First-principles data

BaMgTe$_2$ in R$\bar{3}$m | PBEsol | elastic-constant Debye temperature T$_D$ 194.2 K
MgB$_2$GeO$_6$ in R$\bar{3}$ | PBEsol | elastic-constant Debye temperature T$_D$ 795.2 K
Rb$_3$ClBr$_2$ in P$\bar{3}$m1 | PBEsol+SOC | elastic-constant Debye temperature T$_D$ 147.9 K
MgTlAsCl$_6$ in P312 | LDA | elastic-constant Debye temperature T$_D$ 165.4 K